reaction Ru(CH3)Cp(CO)2* → Ru(CH3)Cp(CO)* + CO* on Ru(0001) by rev-vdW-DF2 (remark: the saddle has no imaginary mode on a rigid slab; it probably has a faster way to split) -> ruthenium-carbon distance in the activated complex (bond being broken) 2.36 Å, Bader charge on the adsorbate in the transition state (net) -0.52 e, ZPE correction to E_a,fwd 0.00 eV